First-principles data

r²SCAN run on δ-TiH2 in Fm-3m, Mn substitutional on Ti, substitution level 1/8 finished: substitution energy = 1.36 eV
PET-MAD-S 1.6 (machine-learned potential) run on ordered PtSSe0.5Te0.5 in Pm, Br substitutional on Se, substitution level 1/4 (remark: doubtful: it includes the strain energy of another functional's geometry) finished: substitution energy = 0.53 eV
GGA-PBE run on PdNiZn2 in Pmmm, Fe substituting for Pd, 1 in 8 finished: substitution energy = 1.58 eV
MACE-MPA-0 (machine-learned potential) run on TaNb2N3 in Cm, S substitutional on N (next to 3 Nb and 3 Ta), substitution level 1/18 finished: substitution energy = 2.39 eV
GGA-PBEsol run on Th3B2C3 in P2/m, Ga substituting for B, 1 in 8 finished: substitution energy = 0.92 eV
r²SCAN run on Zr3GeO8 in I-42m, Ta substitutional on Zr (4-fold site), substitution level 1/6 finished: substitution energy = 3.42 eV
GGA-PBEsol run on ScAlTa2O8 in Imm2, W substitutional on Ta (site 2 of 2), substitution level 1/6 finished: substitution energy = 3.16 eV
GGA-PBEsol run on Pt3Zn3Al2 in Pm, Pb substitutional on Al (12-fold site), substitution level 1/8 finished: substitution energy = 2.85 eV
SCAN run on pyrite-type RhTe2, I substitutional on Te, substitution level 1/16 (remark: doubtful: it includes the strain energy of another functional's geometry) finished: substitution energy = 0.75 eV
MACE-MPA-0+D3(BJ) (machine-learned potential) run on HfSnO4 in Cmmm, In substitutional on Hf, doped at 1 in 4, biaxially strained by -0.8% in the (010) plane (tetragonal {110}) finished: substitution energy = 7.33 eV
MACE-MPA-0+D3(BJ) (machine-learned potential) run on ordered In0.5Ga0.5Se in P-6m2, Pb substitutional on Ga, substitution level 1/8 finished: substitution energy = 1.11 eV
PET-OMat-S (machine-learned potential) run on KO3Cl phase II, Rb substitutional on K, substitution level 1/7 (remark: doubtful: it relaxed to a cell whose proportions differ from the given one's by over 8%) finished: substitution energy = 0.00 eV
GGA-PBE run on SiGe5N8 in Pm, Al substituting for Ge (site 3 of 5), 1 in 10 (remark: doubtful: it includes the strain energy of another functional's geometry) finished: substitution energy = -1.48 eV
GGA-PBE run on LiO in P-62m, Cl substitutional on O (site 2 of 2), substitution level 1/18 (remark: doubtful: it includes the strain energy of another functional's geometry) finished: substitution energy = 1.06 eV
GGA-PBE run on ordered Mg0.625Hg0.375 in P6_3/mcm, Al substitutional on Hg, substitution level 1/12 (remark: doubtful) finished: substitution energy = 0.62 eV
optB88-vdW run on Ta5AuS in F-43m, Te substitutional on S, substitution level 1/4 (remark: doubtful: it includes the strain energy of another functional's geometry) finished: substitution energy = 3.33 eV
GGA-PBEsol run on LiCd5O3F5 in R3m, Ga substitutional on Cd (next to 1 F and 3 O), substitution level 1/10 finished: substitution energy = -1.63 eV
AM05 run on InGa2Al3N6 in P3m1, Ge substitutional on Ga (site 1 of 2), substitution level 1/6 (remark: doubtful: it includes the strain energy of another functional's geometry) finished: substitution energy = 1.92 eV
GGA-PBE run on HfS2, I substitutional on S in a sheet, substitution level 1/24 (remark: doubtful) finished: substitution energy = 0.85 eV
rev-vdW-DF2 run on TaMoSe4 in P-6m2, Nb substitutional on Ta, substitution level 1/4 finished: substitution energy = -0.21 eV
PET-OMat-S (machine-learned potential) run on W3Se5S, Br substitutional on Se (site 2 of 3) in a sheet, substitution level 1/20 finished: substitution energy = 0.93 eV
MACE-MPA-0 (machine-learned potential) run on Ag2O in P4_2/nnm, N substitutional on O, -1.6% biaxial strain in the (001) plane, 1/8 doping finished: substitution energy = 2.75 eV
SevenNet-l3i5 (machine-learned potential) run on Au2In3Sb in R3m, Zn substitutional on In (site 1 of 3), substitution level 1/12 finished: substitution energy = 0.11 eV
LDA run on YCoGa5 in P4/mmm, Fe substitutional on Co, substitution level 1/4 (remark: doubtful: it includes the strain energy of another functional's geometry) finished: substitution energy = 0.30 eV